Calculated properties

Task: estimate the DFT (r2SCAN) result for SnTaS2 (P-6m2).
Answer: unscreened Drude plasma energy 4.58 eV, minimum unscreened plasma energy over polarizations 2.45 eV, lowest plasmon frequency 19.85 eV, plasmonic quality factor −ε_1/ε_2 at 633 nm 0.22, α_s (opaque sample) 49 % and visible transmittance T_vis at a film thickness of 10 nm 47 %

Q: What does DFT (r2SCAN) give for Ta3Si2 (P4/mbm)?
A: The unscreened Drude plasma energy is 4.22 eV, the minimum unscreened plasma energy over polarizations is 2.99 eV, the lowest plasmon frequency is 21.29 eV, the plasmonic quality factor −ε_1/ε_2 at 633 nm is 0.02, the α_s (opaque sample) is 42 % and the visible transmittance T_vis at a film thickness of 10 nm is 22 %.